Within r²SCAN, the Hf-V-Pt compound HfVPt6 (No. 123) is found to have a states at the Fermi level of 0.47 per eV per atom.

Within r²SCAN, the Y-Ag-Zn compound Y8Ag2Zn (No. 12) is found to have a states at the Fermi level of 0.71 per eV per atom.

Mg6In5Sb (magnesium indium antimonide) (No. 10) was studied in r²SCAN, where its states at the Fermi level equals 0.38 per eV per atom.

ordered SrMg0.5Zn0.5Pd (No. 72) was studied in r²SCAN, where its states at the Fermi level equals 0.33 per eV per atom.

Within r²SCAN, TiNbCP (No. 164) is found to have a states at the Fermi level of 0.21 per eV per atom.

the Pd-Cu-Ag compound Pd2Cu2Ag7 (No. 12) was studied in r²SCAN, where its states at the Fermi level equals 0.27 per eV per atom.

Within r²SCAN, the La-Ir-Pd-Al compound LaIrPd2Al4 (No. 166) is found to have a states at the Fermi level of 0.38 per eV per atom.

the Mg-Ni-Al compound MgNi5Al4 (No. 123) was studied in r²SCAN, where its states at the Fermi level equals 0.46 per eV per atom.

V3AsN (No. 63) was studied in r²SCAN, where its states at the Fermi level equals 0.60 per eV per atom.

Within r²SCAN, the Sc-Au-Ga compound ScAu2Ga (No. 194) is found to have a states at the Fermi level of 0.52 per eV per atom.

the Zr-Mn-Rh compound ZrMn3Rh4 (No. 229) was studied in r²SCAN, where its states at the Fermi level equals 0.45 per eV per atom.

Within r²SCAN, TiCrAs (titanium chromium arsenide) (No. 189) is found to have a states at the Fermi level of 0.68 per eV per atom.

the Mg-Zr-Pt compound MgZr2Pt2 (No. 127) was studied in r²SCAN, where its states at the Fermi level equals 0.59 per eV per atom.

Within r²SCAN, PrCoIn5 (P4/mmm) is found to have a states at the Fermi level of 0.33 per eV per atom.

Y2Nb4In3C3 (C2/c) was studied in r²SCAN, where its states at the Fermi level equals 0.44 per eV per atom.

Within r²SCAN, the Sr-Cu-Ga compound SrCuGa2 (No. 63) is found to have a states at the Fermi level of 0.38 per eV per atom.

the Ag-Zn-Al compound Ag2Zn7Al2 (No. 12) was studied in r²SCAN, where its states at the Fermi level equals 0.23 per eV per atom.

Within r²SCAN, the Pd-Au-Zn compound PdAu3Zn6 (No. 11) is found to have a states at the Fermi level of 0.26 per eV per atom.

Within r2SCAN+rVV10, La2PdAs (Cmcm) is found to have a states at the Fermi level of 0.67 per eV per atom.

Within r²SCAN, the Zr-Cr-Al compound ZrCrAl5 (No. 123) is found to have a states at the Fermi level of 0.36 per eV per atom.

AuBi2Te (gold bismuth telluride) (No. 166) was studied in r2SCAN+rVV10, where its states at the Fermi level equals 0.54 per eV per atom.

the Ba-Zn-Ga-Sn compound BaZn2GaSn (No. 107) was studied in r²SCAN, where its states at the Fermi level equals 0.33 per eV per atom.

the Sr-Ni-Pd-In compound SrNiPd2In4 (No. 166) was studied in r²SCAN, where its states at the Fermi level equals 0.37 per eV per atom.

Within r²SCAN, the Sr-Sc-Ir-Sn compound Sr2ScIr4Sn3 (No. 115) is found to have a states at the Fermi level of 0.42 per eV per atom.